According to DFT (r2SCAN), ScGe2 (Cmcm) has an abs. cross section per particle volume (small sphere in water, 400–700 nm) of 15 μm²/μm³ and an abs. cross section per particle volume (small sphere in water, 700–1350 nm) of 4.7 μm²/μm³.

At the DFT (r2SCAN) level, Cu$_{2}$InAlS$_{4}$ (I$\bar{4}$) shows an ab-plane effective electron mass of 0.21 mₑ and an electron m* (∥ c) of 0.23 mₑ.

At the DFT (r2SCAN) level, FeNi5Cu2 (I4/mmm) shows an E$_{form}$ of 0.0 eV per atom.

At the DFT (r2SCAN) level, FeRhAl$_{2}$ (P4/mmm) shows a Re(ε) at 633 nm of -8.5 and a dielectric loss factor ε″ at 633 nm wavelength of 17.

At the DFT (r2SCAN) level, Zr$_{2}$AuGa (P4/mmm) shows an average Bader charge of Zr of 1.21 e, an average Bader charge of Au of -1.67 e and an average Bader charge of Ga of -0.75 e.

According to DFT (r2SCAN), MgTi4S8 (R-3m) has a g(E$_{F}$) of 0.41 per eV per atom.

At the DFT (r2SCAN) level, SrGaSi (P63/mmc) shows an average interband dielectric loss factor ε″ over the 800–2500 nm band of 8.4.

According to DFT (r2SCAN), Ta$_{6}$VW$_{5}$ (Immm) has a Fermi-level DOS including spin-orbit effects of 0.66 per eV per atom and a cohesion energy calculated with SO coupling of 7.40 eV per atom.